DFT results

1. Fe (No. 229), under (123)[-1-11] shear, all other stress components relaxed: DFT-PBEsol strain normal to the plane (at 18.7% shear strain) 3.3 %, strain normal to the plane (at 21% shear strain) 3.6 %, strain normal to the plane (at 24.5% shear strain) 4.1 %